DFT results

Crystal & Symmetry & Theory & Atomic volume [Å3/atom] \\
\hline
tetragonal Co₄PtAl₅ & P4/mmm & PET-OMat-S (machine-learned potential) & 12.2 \\